Simulation summary

According to r2SCAN, the (101) surface of Sc2O (I41/amd) (11.9 Å film) has a workfunction of 3.12 eV. At the r²SCAN+D3(BJ) level, Te substituting for S in AgAuS (P21/m) (1 in 12) shows a substitution energy of 0.50 eV. According to r2SCAN, the (0 0 1) surface of nickel gallium antimonide Ni<sub>8</sub>Ga<sub>2</sub>Sb (C2/m) (film thickness 16.4 Å) has a workfunction of 4.55 eV. At the HSE06 level, the (100) surface of BaCoNiP2 (I-4m2) (7.6 Å film) (remark: doubtful: it includes the strain energy of another functional's geometry) shows a γ<sub>surf</sub> of 0.71 J m⁻². At the PBEsol level, bromine incorporated on the sulfur sublattice in rubidium gold zinc sulfide RbAuZnS<sub>2</sub> (C2/m) (1 of 12 replaced) shows a M<sub>tot</sub> per cell of 1 Bohr magnetons and a maximum atom-resolved spin moment of 0.172 Bohr magnetons. At the r²SCAN+rVV10 level, the (1 1 0) surface of intermetallic Pt<sub>5</sub>Pd<sub>3</sub> (P4/mmm) (film thickness 9.8 Å) shows a mean density of states in a window of roughly ±0.2 eV centred on E<sub>F</sub> of 1.669 states/eV per atom. According to PBEsol, hafnium incorporated on the silver sublattice in silver indium telluride AgInTe<sub>2</sub> (I-42d) (1 of 10 replaced) (remark: doubtful) has a substitution energy of 1.30 eV. According to optB88-vdW, the barium gold zinc silicide BaAuZn<sub>2</sub>Si (I4mm) has a mean density of states in a window of roughly ±0.4 eV centred on E<sub>F</sub> of 0.376 states/eV per atom.